DFT results

Compound & Symmetry & Case & Functional & Remark & Result \\
\hline
AuCaSeTe$_{2}$Y & No. 63 & - & r2SCAN+rVV10 & - & field gradient Vzz (Ca) -1.00 ×10²¹ V/m²; field gradient's asymmetry (Ca) 0.07; quadrupole coupling size (Ca) 0.990 MHz; highest NQR line (Ca) 0.212 MHz; field gradient Vzz (Y) -2.04 ×10²¹ V/m²; field gradient's asymmetry (Y) 0.56 \\
FrK2Br3 & P-3m1 & - & r2SCAN+rVV10 shifted to the HSE06 gap & - & refractive index at 589 nm (across c) 1.66; refractive index at 589 nm (along c) 1.67 \\
Y6As2PTe3 & C2/m & - & r2SCAN+rVV10 & metallic, and in good metals electrons carry most of the heat & bulk over shear modulus 1.55; longitudinal sound speed 4.94 km/s; transverse sound speed 2.91 km/s; mean sound speed 3.22 km/s; Debye temperature 323 K; minimum lattice thermal conductivity 0.68 W/(m K) \\
Y3Ag4InS8 & R-3m & - & r2SCAN+rVV10 & - & gap slope with pressure -6.2 meV/GPa; calculated gap slope with log volume 0.45 eV; hydrostatic bulk modulus 73.8 GPa \\
Ge$_{6}$Ni$_{7}$Sc$_{4}$ & No. 229 & - & r²SCAN & - & wavelength (dip in reflectance) 410 nm; reflectance (dip in reflectance) 41 % \\
AlMo$_{4}$V & No. 12 & - & r²SCAN & - & nearest neighbours (Mo–Mo) 2.65 Å; nearest neighbours (V–Mo) 2.66 Å; nearest neighbours (Mo–Al) 2.72 Å \\
F$_{12}$FeTa$_{2}$ & No. 2 & - & r2SCAN+U+rVV10 & - & hole mass within layers 30 m_e; hole density of states mass 18 m_e; effective density of valence states at 300 K 1.9e+21 per cm³; distance to the valence top of the other spin 2.08 eV \\
AgBiNpS$_{4}$ & No. 74 & - & r2SCAN+rVV10 & - & electrons per atom (filled shells, Ag 4d) 9.8; band centre from the valence band top (filled shells, Ag 4d) -3.23 eV; electrons per atom (filled shells, Bi 6s) 2.0; band centre from the valence band top (filled shells, Bi 6s) -10.06 eV; electrons per atom (filled shells, Bi 6p) 2.1; electrons per atom (filled shells, Np 6d) 2.3 \\
CoSc$_{4}$Zr & No. 12 & - & r²SCAN & - & magnetisation 0.012 T; spin polarisation at Fermi level 38 % \\
B$_{2}$Be$_{2}$CaFNaO$_{6}$ & No. 9 & - & r²SCAN & - & electrons per atom (filled shells, B 2p) 1.1; band centre from the valence band top (filled shells, B 2p) -4.07 eV; electrons per atom (filled shells, O 2p) 5.0; band centre from the valence band top (filled shells, O 2p) -2.40 eV; electrons per atom (filled shells, F 2p) 5.6; band centre from the valence band top (filled shells, F 2p) -4.27 eV \\
AsIrZr$_{2}$ & No. 11 & - & r²SCAN & - & electrons per atom (filled shells, As 4p) 3.8; band centre from the Fermi level (filled shells, As 4p) -4.08 eV \\
B$_{2}$CuNi$_{8}$ & No. 12 & - & r²SCAN & - & formation energy -0.07 eV/atom \\
ScCoRuAl & F-43m & 99Ru Mössbauer spectrum & r²SCAN & - & isomer shift against Ru metal (Ru) -0.23 mm/s; quadrupole coupling (Ru) -0.04 mm/s; field gradient Vzz (Ru) -0.53 ×10²¹ V/m²; field gradient's asymmetry (Ru) 0.00 \\
O$_{19}$Ta$_{6}$Th$_{2}$ & No. 193 & - & r2SCAN + SOC & - & r2SCAN gap with the coupling 3.72 eV \\
C12H14BrNO2 & P21 & - & r2SCAN + SOC & - & valence spin splitting 2 meV; conduction spin splitting 0.00 meV \\
Ba2Pt5Si & I4mm & - & r²SCAN & - & mean Bader basin volume (Ba) 24.9 Å³; mean Bader basin volume (Pt) 24.7 Å³; mean Bader basin volume (Si) 9.0 Å³ \\